α-cristobalite SiO$_{2}$(101) slab bearing 4.9 single silanols (≡Si-OH) per square nanometer of surface, band of the symmetric N-H stretch of weakly hydrogen-bonded NH2 bonded to N (mixed with the N-H stretch of NH bonded to Mo and N; one mode per cell) at the reacting site after the step O-MoCl4* + N2H4 → O-MoCl3(NHNH2)* + HCl (earlier: MoCl5 binds at O-H and loses Cl as HCl), 1.6 nm² cell / r2SCAN+rVV10 (remark: not checked against measurements; the product may have lower forms) / IR intensity per cell with the field normal to the surface 24 km/mol